Simulation summary

1. Mg4Ca3Si4 in Immm, orthorhombic: r2SCAN NN Si–Si separation 2.48 Å, shortest Mg–Si distance 2.71 Å, shortest Ca–Si distance 3.08 Å